PBEsol+SOC predicts that EuIr2Sb2 [I4/mmm] (on the lattice of EuNi2Sb2) has a theoretical band gap of 0.00 eV.
LDA predicts that WRu [Pm-3m] has a theoretical band gap of 0.00 eV. In the lab, WRu (phase not stated) shows a band gap of 0 eV (a metal, no gap).
GGA-PBEsol gives Y3ScGa2Se6 [Cm] (-0.8% biaxial strain in the (100) plane) a theoretical band gap of 0.00 eV.
revM11 predicts that Cs2NaSbO4 [I-4] (pressurized to 1 GPa) has a theoretical band gap of 9.84 eV.
HSE predicts that SrLa2SnO6 [R3] ((0001)-plane biaxial strain: -1%) has a theoretical band gap of 5.16 eV.
HISS gives CoIn2 [Fddd] (+1.5% axial strain along [001] at fixed cross-section) a theoretical band gap of 0.00 eV.
DD-r²SCANH predicts that NaAg2AlF6 [Fm-3m] (pressurized to 3 GPa) has a theoretical band gap of 6.69 eV.
OFR2 gives TaAg3 [P4/nmm] a theoretical band gap of 0.00 eV.
MS0 predicts that ScTlSe2O8 [P-3m1] has a theoretical band gap of 4.65 eV.
r²SCAN gives Mg4Rh2IrAu [R-3m] a theoretical band gap of 0.00 eV.
r²SCAN gives Ta3SnC [Cmcm] a theoretical band gap of 0.00 eV.
HISS+SOC predicts that Si6H12N3OP [R3m] has a theoretical band gap of 4.43 eV.
GGA-PBEsol predicts that BaSrScHfO6 [F-43m] has a theoretical band gap of 0.00 eV.
HSE predicts that PbMgPF [P4/nmm] (lattice fixed to that of BaMgPF) has a theoretical band gap of 1.55 eV.
vdW-DF-cx predicts that O2BrF [Cc] has a theoretical band gap of 1.91 eV.
GGA-PBEsol gives Sr2ScTaO6 [P4/mmm] (on the lattice of Ba2ScTaO6) a theoretical band gap of 1.39 eV.